{"formula": "amorphous HfO2 surface bearing 6.7 OH groups per nm²", "case": "reaction HfCl4 → HfCl3* + Cl* at a full inhibitor layer of aniline (bound by aniline + OH* → C6H6N* + H2O; 4.2 per nm²), surface cell area 1.19 nm², p = 10 Pa", "xc": "transition-state theory on ωB97M-V//r2SCAN+rVV10", "remark": "not checked against measurements; an unconfirmed saddle; one patch of a glass that a learned potential made; other bonds change too; the product can fall back, so it assumes a further step that takes 1 s; with estimated vibrations", "log10 of the net rate per site in s⁻¹ at 150 °C, ignoring competing reactions": -20.5, "log10 of the net rate per site in s⁻¹ at 250 °C, ignoring competing reactions": -19.2, "log10 of the net rate per site in s⁻¹ at 350 °C, ignoring competing reactions": -18.3}
{"formula": "amorphous Si3N4 with 4.3 NH2 and 4.3 NH per nm²", "case": "reaction N-H* + Hf(MeCp)2Me(OMe) → N-Hf(MeCp)2(OMe)* + CH4 (Hf(MeCp)2Me(OMe) = methoxo(methyl)bis(methylcyclopentadienyl)hafnium) at a full inhibitor layer of acetylacetone (enol) (bound by Hacac + NH2* → C5H7O2* + NH3; 3.4 per nm²), 1.16 nm² cell, gas at 10 Pa", "xc": "transition-state theory on r2SCAN+rVV10", "remark": "not checked against measurements; from a constrained structure, not a true saddle; its edge-sharing tetrahedra may be unusually reactive; one patch of a glass that a learned potential made; the final products' energy is unknown; the slab has a lower form; with estimated vibrations", "log10 of the net rate per site in s⁻¹ at 150 °C, ignoring competing reactions": -88.2, "log10 of the net rate per site in s⁻¹ at 250 °C, ignoring competing reactions": -72.2, "log10 of the net rate per site in s⁻¹ at 350 °C, ignoring competing reactions": -61.4}
{"formula": "amorphous Al2O3 surface bearing 7.2 OH groups per nm²", "case": "reaction O-H* + Ru(tmm)(CO)3 → O-Ru(CO)3(tmm·H)* (Ru(tmm)(CO)3 = tricarbonyl(trimethylenemethane)ruthenium) at a full inhibitor layer of aniline (bound by aniline + OH* → C6H6N* + H2O; 4.5 per nm²), less one molecule per cell,, surface cell area 1.11 nm², p = 10 Pa", "xc": "transition-state theory on HSE06-D3(BJ)//r2SCAN+rVV10", "remark": "not checked against measurements; a surface atom is drawn up, over an unknown barrier; from a constrained structure, not a true saddle; one patch of a glass that a learned potential made; the final products' energy is unknown; the slab has a lower form; with estimated vibrations", "log10 of the net rate per site in s⁻¹ at 150 °C, ignoring competing reactions": -42.2, "log10 of the net rate per site in s⁻¹ at 250 °C, ignoring competing reactions": -34.5, "log10 of the net rate per site in s⁻¹ at 350 °C, ignoring competing reactions": -29.2}
{"formula": "amorphous SiO2 surface bearing 4.1 OH groups per nm²", "case": "reaction O-H* + InCp → O-In* + CpH (InCp = (cyclopentadienyl)indium), surface cell area 1.45 nm², p = 10 Pa", "xc": "transition-state theory on rev-vdW-DF2//r2SCAN+rVV10", "remark": "this method missed its lab check on sticking probabilities; one patch of a glass that a learned potential made; the adsorbed and transition states count from slightly different forms of the surface; the slab has a lower form", "log10 of the net rate per site in s⁻¹ at 150 °C, ignoring competing reactions": 1.2, "log10 of the net rate per site in s⁻¹ at 250 °C, ignoring competing reactions": 1.2, "log10 of the net rate per site in s⁻¹ at 350 °C, ignoring competing reactions": 1.1, "log10 of the net rate per site in s⁻¹ at 450 °C, ignoring competing reactions": 1.2}
{"formula": "clean W(110)", "case": "reaction HfCl4 → HfCl3* + Cl* at a full inhibitor layer of butyl(dimethylamino)dimethylsilane (bound by SiMe2(nBu)(NMe2) → SiC8H20N* + ½ H2; 2.0 per nm²), less one molecule per cell,, surface cell area 1.48 nm², p = 10 Pa", "xc": "transition-state theory on optB88-vdW//r2SCAN+rVV10", "remark": "not checked against measurements; from a constrained structure, not a true saddle; the rate leaves out the wait in a deeper state, so may be far too fast; the top may be a constrained point on the way into the layer; with estimated vibrations", "log10 of the net rate per site in s⁻¹ at 150 °C, ignoring competing reactions": 4.1, "log10 of the net rate per site in s⁻¹ at 250 °C, ignoring competing reactions": 3.7, "log10 of the net rate per site in s⁻¹ at 350 °C, ignoring competing reactions": 3.0}
{"formula": "clean Ru(0001)", "case": "reaction Ru(EtCp)(dmpd) → C14H19Ru* + H* (by C-H scission; Ru(EtCp)(dmpd) = (2,4-dimethylpentadienyl)(ethylcyclopentadienyl)ruthenium) at a full inhibitor layer of 3-hexyne (bound by hexyne → C6H9* + ½ H2; 3.2 per nm²), less one molecule per cell,, surface cell area 1.57 nm², p = 10 Pa", "xc": "transition-state theory on optB88-vdW//r2SCAN+rVV10", "remark": "not checked against measurements; an unconfirmed saddle; assumes that the H is carried off; with estimated vibrations", "log10 of the net rate per site in s⁻¹ at 150 °C, ignoring competing reactions": -8.9, "log10 of the net rate per site in s⁻¹ at 250 °C, ignoring competing reactions": -7.4, "log10 of the net rate per site in s⁻¹ at 350 °C, ignoring competing reactions": -6.3}
{"formula": "clean Mo(110)", "case": "reaction [C2H5O]* + HfCl4 → Cl* + [C2H5O]HfCl3 at a full inhibitor layer of ethanol (bound by EtOH → C2H5O* + ½ H2; 5.9 per nm²), less one molecule per cell,, surface cell area 1.54 nm², p = 10 Pa", "xc": "transition-state theory on rev-vdW-DF2//r2SCAN+rVV10", "remark": "not checked against measurements; from a constrained structure, not a true saddle; its electronic state is in doubt; the reference layer relaxed to a lower form; the top may be a constrained point on the way into the layer; with estimated vibrations", "log10 of the net rate per site in s⁻¹ at 150 °C, ignoring competing reactions": -6.9, "log10 of the net rate per site in s⁻¹ at 250 °C, ignoring competing reactions": -5.6, "log10 of the net rate per site in s⁻¹ at 350 °C, ignoring competing reactions": -4.6}
{"formula": "amorphous TiO2 with 4.1 OH per nm²", "case": "reaction O-H* + MoO2Cl2 → O-MoO2Cl* + HCl at a full inhibitor layer of acetylacetone (enol) (bound by Hacac + OH* → C5H7O2* + H2O; 2.0 per nm²), less one molecule per cell,, 1.46 nm² cell, gas at 10 Pa", "xc": "transition-state theory on rev-vdW-DF2//r2SCAN+rVV10", "remark": "not checked against measurements; from a constrained structure, not a true saddle; one patch of a glass that a learned potential made; with estimated vibrations", "log10 of the net rate per site in s⁻¹ at 250 °C, ignoring competing reactions": 1.6, "log10 of the net rate per site in s⁻¹ at 400 °C, ignoring competing reactions": 1.1, "log10 of the net rate per site in s⁻¹ at 550 °C, ignoring competing reactions": 0.8}
{"formula": "clean Cu(111)", "case": "reaction Hf(NMe2)4 → C8H23HfN4* + H* (by C-H scission; Hf(NMe2)4 = tetrakis(dimethylamido)hafnium) at a full inhibitor layer of diethyl sulfide (bound by Et2S → C4H9S* + ½ H2; 2.7 per nm²), less one molecule per cell,, surface cell area 1.48 nm², p = 10 Pa", "xc": "transition-state theory on rev-vdW-DF2//r2SCAN+rVV10", "remark": "not checked against measurements; assumes that the H is carried off; with estimated vibrations", "log10 of the net rate per site in s⁻¹ at 150 °C, ignoring competing reactions": -9.8, "log10 of the net rate per site in s⁻¹ at 250 °C, ignoring competing reactions": -9.0, "log10 of the net rate per site in s⁻¹ at 350 °C, ignoring competing reactions": -8.4}
{"formula": "amorphous Ta2O5 surface bearing 4.7 OH groups per nm²", "case": "reaction O-H* + MoO2Br2 → O-MoOBr2(OH)*, surface cell area 1.27 nm², p = 10 Pa", "xc": "transition-state theory on ωB97M-V//r2SCAN+rVV10", "remark": "r2SCAN+rVV10 missed its lab check on sticking probabilities; a higher saddle may lie on the way; includes a surface proton's move; one patch of a glass that a learned potential made; other bonds change too; the product can fall back, so it assumes a further step that takes 1 s; the slab has a lower form; with estimated vibrations", "log10 of the net rate per site in s⁻¹ at 150 °C, ignoring competing reactions": 0.0, "log10 of the net rate per site in s⁻¹ at 250 °C, ignoring competing reactions": -1.6, "log10 of the net rate per site in s⁻¹ at 350 °C, ignoring competing reactions": -3.6, "log10 of the net rate per site in s⁻¹ at 450 °C, ignoring competing reactions": -5.0}